DFT results

[r²SCAN] In2O3 in the amorphous phase, In atom (bonded to 6 O; 3.58 Å from the defect) at an O vacancy (charge +2; the missing O was bonded to 4 In; nearest metals In at 2.2 Å, In at 2.5 Å, In at 2.9 Å, In at 3.0 Å and In at 3.6 Å) (remark: not checked against measurements; a learned potential made the glass; without the cell's charged background, about 0.2 eV higher per unit of positive charge; with the core hole its sign may differ): initial-state In 1s core-level binding energy shift relative to the In average in the defect-free film = 0.03 eV, initial-state In 1s core-level binding energy shift relative to the same atom in the defect-free structure = 0.02 eV
[rev-vdW-DF2] Al(N(CH3)2)2Cp/CoAl(110) (Al/Co termination) (remark: the program warned about an electronic state): nearest surface Co distance from adsorbate Al = 2.45 Å, shortest Al-Al bond length at the adsorbate/surface interface = 2.61 Å, nearest surface Co distance from adsorbate N = 2.12 Å, nearest surface Co distance from adsorbate C = 2.05 Å, nearest surface Al distance from adsorbate C = 2.32 Å, largest Al-N bond length inside the adsorbate = 1.92 Å
[r2SCAN+rVV10] Si2N2O glass, reaction Si-N + H2O → Si-OH + H-N of one molecule with one Si-N bond, scission of a representative 1.75 Å bond, with 4 N around the attacked silicon and 3 Si around the leaving nitrogen, whose other bonds lie 109° and 121° from it (remark: a learned potential made the glass; the attacked bond doesn't fully break): zero-point energy correction to the transition-state energy relative to the free gas and the empty glass = 0.00 eV, ΔE_ZPE for the reaction (starting from the free gas and the empty glass) = 0.15 eV
[RPBE//rev-vdW-DF2] the reaction O2* → 2 O* on Rh(111) precovered with 1.3 (Cp) per nm², 1.57 nm² cell (remark: the clean surface's value is doubtful; the clean surface's cell may differ in width): ETS(covered) − ETS(clean), both relative to the gas phase = -0.06 eV
[rev-vdW-DF2] the reaction CuCl* → Cu* + Cl* on Al-terminated θ-CuAl2(001) precovered with 6.8 CH3 per nm², 1.46 nm² cell (remark: this method missed its lab check on clean surfaces' barriers; the surface itself rearranges; the layer rearranges into a higher form than its reference, and a lower one may exist; an adsorbed atom has sunk below the surface; the saddle has no imaginary mode on a rigid slab): activation energy of the reverse reaction from the separately adsorbed products = 0.95 eV
[rev-vdW-DF2] *CH3NC(CH3)NCH → *CH3NC(CH3)NC + *H on the Co/Si-terminated CoSi(100) facet (remark: not checked against measurements): reaction energy at infinite separation of the adsorbed species = 0.55 eV
[RPBE ΔSCF on r2SCAN+rVV10 geometries] bare Pd(111) surface, surface Pd atom (bonded to 9 Pd, and to Mo of the adsorbate; level with the adsorbate-free surface's top heavy atom) beside the adsorbed product of the step MoO2Cl2 → MoO2Cl* + Cl*, adsorbate coverage of 0.95 per nm² (remark: its lab check passed, but had no case like this; the product may have lower forms): binding energy Eb of the palladium 3d5/2 level with respect to the Fermi energy after calibration to one experimental line = 335.82 eV, binding energy offset of the palladium 3d5/2 photoemission peak from the substrate's own peak = 0.73 eV
[rev-vdW-DF2 with HSE06 band edges] zinc-blende AlAs (space group F-43m), interstitial Cl, with the pure elements as reservoirs (remark: a lower state may be missing; not checked against measurements): defect formation energy at mid-gap = 1.10 eV, favoured charge state with the Fermi energy at the middle of the band gap = 1 e
[ωB97M-V//ωB97X-D3(BJ)] dissociative attachment process e + TaH2Cl → H⁻ + TaHCl in the gas phase (remark: not checked against measurements; a ground state's spin is unsure): thermodynamic threshold (T = 0 K) = 2.51 eV
[r²SCAN] amorphous In-Ga-Zn-O (In:Ga:Zn = 1:1:4), Ga atom (with a share of the trapped electrons; neighbours O at 1.86, 1.88 and 1.93 Å; nearest metal Zn at 2.65 Å; 1.47 Å from the defect) at an O vacancy (charge 0; the missing O was bonded to 1 Ga and 2 Zn; nearest metals Ga at 1.5 Å, Zn at 1.7 Å, Zn at 1.7 Å, Zn at 3.4 Å and Zn at 3.4 Å) (remark: not checked against measurements; a learned potential made the glass; with the core hole its sign may differ): initial-state Ga 1s core-level binding energy shift relative to the Ga average in the defect-free film = 0.53 eV, initial-state Ga 1s core-level binding energy shift relative to the same atom in the defect-free structure = 0.46 eV
[transition-state theory on r2SCAN+rVV10] amorphous SiO2 with 4.1×10¹⁴ OH/cm², MoCl5 adsorbed on a full inhibitor layer of (dimethylamino)trimethylsilane (bound by SiMe3(NMe2) + H* → SiC3H9* + C2H7N; 2.8 per nm²), less one molecule per cell,, supercell area of 1.45 nm² (remark: not checked against measurements; one patch of a glass that a learned potential made; the slab has a lower form; with estimated vibrations): Arrhenius parameter Ea of molecular desorption at 400 °C = 0.51 eV, log10 of the prefactor of molecular desorption in s⁻¹ at 400 °C = 16.5, log10 k_des (k_des in s⁻¹) for desorption of the intact molecule at 250 °C = 11.6, log10 k_des (k_des in s⁻¹) for desorption of the intact molecule at 400 °C = 12.7
[r2SCAN on HSE06 geometries] c-Si, substitutional indium atom paired with a substitutional boron atom, charge -1, spin 1/2, about C3v symmetry, nucleus: Si with 4 Si at 2.36 Å, 6.33 Å from the atom with the most spin, mean of 3 alike: local spin population from Voronoi analysis = 0.009 electrons
[one-shot HSE06 on r2SCAN+rVV10 orbitals and geometries] Pbcn HfO2 (111) slab in vacuum (5 cation layers), indices based on a 4.9 × 5.7 × 5.2 Å unit cell, +3% in-plane biaxial strain, no adsorbates (remark: not checked against measurements; the k-mesh can miss a band edge): VBM depth below the mean vacuum level of the two faces = 7.61 eV, electron affinity χ (two-surface average) = 2.06 eV, theoretical band gap (counting any surface states) = 5.56 eV
[PBE0-D3(BJ)//ωB97X-D3(BJ)] the gas-phase dissociative ionization e⁻ + Bi(SiH3)2 → Bi(SiH3)⁺ + SiH3 + 2 e⁻ (remark: not checked against measurements): thermodynamic threshold (T = 0 K) = 9.62 eV
[rev-vdW-DF2] reaction Ta(N(CH3)2)(NH3)* → Ta(HN(CH3)2)(NH2)* on N-terminated ε-TaN(10-11): length of the breaking N-H bond in the transition state = 1.26 Å, TS N···H distance (bond formation) = 1.41 Å, absolute value of the transition-state imaginary frequency, frozen slab = 1126 cm-1, Q_ads^TS (Bader, net) = 0.87 e, ZPVE correction to the forward barrier height = -0.12 eV
[GGA-PBEsol] perovskite phase of LaAlO3, (001) film at +2% biaxial strain, space group Imma, pseudocubic axes a ≤ b (remark: the same calculation in PBEsol on the r2SCAN+rVV10 structure missed its lab check): high-frequency dielectric constant along a = 4.81, high-frequency dielectric constant along b = 4.81, ε∞ along c = 4.67
[HSE] substitutional W on an In site with added H near the amorphous Al2O3/amorphous In3GaZn2O8 interface, within non-crystalline In3GaZn2O8, 6.5 Å from interface no. 1 (remark: one site in one model; this method missed its lab check): Fermi-contact term A_iso for W-183, atom of highest spin density, q = +3 = -150.6 MHz
[r²SCAN] amorphous indium-zinc oxide (5:1 In:Zn), O atom (bonded to 3 In at 2.03 to 2.09 Å), melt-quench model no. 1, without defects (remark: such values missed their lab check; a learned potential made the glass): C_Q(¹⁷O) = 5.22 MHz, quadrupolar asymmetry = 0.34
[ωB97M-V//ωB97X-D3(BJ)] the gas-phase ion-pair formation e⁻ + Si(iPr)Cl3 → SiCl3⁻ + iPr⁺ + e⁻ (remark: not checked against measurements): thermodynamic threshold (T = 0 K) = 8.01 eV
[r²SCAN] zinc-blende GaP (space group F-43m), interstitial Ru (remark: the spin is unsure; a lower state may be missing): number of unpaired electrons per defect of charge +2 = 0.0, number of unpaired electrons per defect of charge +1 = 1, number of unpaired electrons per defect of charge 0 = 2, number of unpaired electrons per defect of charge -2 = 0.0, local magnetic moment on the Ru atom in charge state +1, within its PAW sphere = 0.75 μB, local magnetic moment on the Ru atom in charge state 0, within its PAW sphere = 1.41 μB
[GGA-PBEsol] orthorhombic Al2Ti (space group Cmmm), off-center Cl on the Al site, Al(4j), setting with a < b (remark: not checked against measurements): formation energy relative to the most stable Cl site in the extreme Al-rich limit, where a native defect has zero formation energy = 1.67 eV, formation energy relative to the most stable Cl site in the extreme Ti-rich limit, where a native defect has zero formation energy = 0.00 eV, relative formation energy of Cl (most stable site = 0) at chemical potentials midway between the two limits = 0.57 eV
[scalar-relativistic r2SCAN] an isolated pair of neutral Br and Re atoms, lowest electronic state found: E_HOMO at R = 1.4 Å = -3.82 eV, E_HOMO at R = 1.5 Å = -4.07 eV, E_HOMO at R = 1.6 Å = -4.64 eV, E_HOMO at R = 1.8 Å = -4.79 eV, E_HOMO at R = 2 Å = -4.68 eV, E_HOMO at R = 2.2 Å = -4.71 eV
[optB88-vdW//rev-vdW-DF2] (103)-oriented Al3 Nb1 surface (space group I4/mmm, No. 139), outer planes as cut: Nb/Al/Al/Al at depths of 0.0/0.6/1.2/1.7 Å, axes: 3.8 × 3.8 × 8.6 Å (remark: not checked against measurements): E_surf (at mid-range chemical potentials) = 2.80 J m-2
[r2SCAN on r2SCAN+rVV10 geometries] hydroxylated α-Al2O3(0001), with 15.3 bridging OH per nm², Cl atom (bonded to Al; accepting 2 H bonds from O) of intact adsorbed AlMe2Cl, coverage 0.73 per nm²: Cl Bader charge (ground state) = -0.83 e, Cl Bader charge (core-hole state, incl. hole charge) = 0.00 e, gain in QTAIM electron population of the adsorbate due to the core hole (exaggerates the charge transfer) = 0.10
[r2SCAN+rVV10] (La, Al)-codoped ZrO2 in the antipolar Pbca structure (6.25% and 6.25% cation substitution, respectively, with compensating vacancies at 3.12% of O sites), 0 GPa, Zr28La2Al2O62 quasirandom supercell, single configuration: cell volume normalised by the number of cation sites = 33.89 Å3
[r2SCAN-D4/SMD//B3LYP-D4] the aqueous cleavage of the Si-Cl bond of SiCl2(OH)-Cl by HF2⁻, 3 further explicit waters, etchant at 1 mol/L, associative path (remark: this method missed its lab check): Gibbs free energy barrier at 25 °C (largest rise from the reactants or any preceding minimum) = 27.6 kJ/mol, log10(k_Eyring/s⁻¹) per bond at 25 °C with 1 mol/L etchant = 8.0
[r²SCAN] zinc blende GaAs, lithium incorporated on the gallium sublattice, net charge -2 e: onsite force constant Φii of the lithium atom along any direction = 4.8 eV/Å²
[r²SCAN] m-Hf0.5Zr0.5O2 (space group P21/c) with substitutional La at 6.25% and Ti at 3.12% of cation sites plus charge-compensating vacancies at 1.56% of O sites, 0 GPa, Zr15Hf14La2TiO63 quasirandom supercell, single configuration (remark: not checked against measurements): shortest pseudocubic lattice parameter = 5.183 Å, bpc (apc ≤ bpc ≤ cpc) = 5.228 Å, maximum pseudocubic lattice parameter = 5.325 Å
[RPBE//rev-vdW-DF2] atomic Ru adsorbed on Ru/Si-terminated CsCl-type RuSi(110) (remark: the same calculation in rev-vdW-DF2 missed its lab check): formation energy relative to Ru(s) = 1.63 eV
[LAK + Boltzmann transport with a constant mean free path] Au5 In1 K3 (space group Imma, No. 74), r2SCAN-optimized geometry with lattice parameters a < c < b (remark: not checked against measurements): transverse orbital magnetoresistance Δρ/ρ at Bλ = 100 T nm (averaged over three axes) = 4.1 %, transverse orbital magnetoresistance Δρ/ρ at Bλ = 1000 T nm (averaged over three axes) = 83 %, longitudinal orbital MR (three-axis average, field × mean free path = 100 T nm) = 2.5 %, longitudinal orbital MR (three-axis average, field × mean free path = 1000 T nm) = 33 %
[GGA-PBEsol] wurtzite AlN with In on 12.5% of the cation sites and Y on 12.5% of the cation sites, stress-free, one quasi-random Al36In6Y6N48 cell, single domain (remark: the same calculation in r2SCAN+rVV10 missed its lab check): d33 = 10.1 pm/V, d31 = -4.4 pm/V, d15 = -5.0 pm/V, thin-film piezoelectric coefficient d33,f along c, substrate-clamped = 6.42 pm/V
[HISS] V_O near the a-SiO2/a-InGaZnO4 interface, 0.7 Å into the amorphous InGaZnO4 from interface 2, total charge +2, reaction: H in the O vacancy + H on a nearby anion → the vacancy + H2 (remark: one path at one site in one model; may include a change elsewhere in the stack; not checked against measurements): ΔE‡ (forward) = 1.75 eV, energy of the transition state relative to the final state = 0.66 eV, reaction energy = 1.09 eV